When Ir incorporated on the Pt sublattice in hexagonal PtSn (1 in 16) is calculated with DFT (r2SCAN) (remark: doubtful), the near-Fermi-level density of states (DOS, window half-width ≈ 0.4 eV) is 0.318 states/eV per atom. We ran DFT (PBEsol) on a neutral H interstitial in Sr2PdGa3 [P-6m2] (24-atom cell) and found that its near-Fermi-level density of states (DOS, window half-width ≈ 0.4 eV) is 0.529 states/eV per atom. When neutral antisite Ag on the In sublattice (next to 3 Ag, 3 Au, 3 In and 2 Ni) in trigonal NiAuAgIn2 [P3m1, No. 156] (30-atom cell) is calculated with DFT (PBEsol), the near-Fermi-level density of states (DOS, window half-width ≈ 0.4 eV) is 0.489 states/eV per atom. We ran r2SCAN+rVV10 on a neutral Cl vacancy in Cs2TlMnCl6 [Fm-3m] (40-atom cell) and found that its near-Fermi-level density of states (DOS, window half-width ≈ 0.4 eV) is 0.130 states/eV per atom, its spin polarization near the Fermi level is 92.59 %, its total spin moment per cell is 17 Bohr magnetons and its largest local spin magnetic moment μ_spin is 4.269 Bohr magnetons.